Calculated properties

Crystal, System, Method, Remark, Reactant adsorption energy (negative if bound) [eV], "Reaction energy ΔE, separated reactants → separated products [eV]", Reaction energy excluding product desorption (separated reactants to adsorbed products) [eV], Desorption energy of the gas-phase product [eV]
H-covered Ge(001)-2×1, "reaction Ga(CH3)3(g) + H* → Ga(CH3)2* + CH4(g) (exchange with a surface group; the two bonds swap partners) at a surface Ge atom, A = 2.56 nm² per surface cell", ωB97M-V//r2SCAN+rVV10 with a CCSD(T) cluster correction, not checked against measurements, -0.51, -1.15, -1.36, 0.21